| compound | space group | system | functional | distance from the Pb atom to its nearest neighbour, P (charge +1) [Å] | displacement of the Pb atom from the lattice site (charge +1) [Å] | distance from the Pb atom to its nearest neighbour, P (charge 0) [Å] | displacement of the Pb atom from the lattice site (charge 0) [Å] | distance from the Pb atom to its nearest neighbour, P (charge -1) [Å] | displacement of the Pb atom from the lattice site (charge -1) [Å] |
|---|---|---|---|---|---|---|---|---|---|
| zinc-blende gallium(III) phosphide | F-43m | substitutional lead impurity at the gallium site | HSE06 | 2.54 | 0.06 | 2.60 | 0.05 | 2.66 | 0.59 |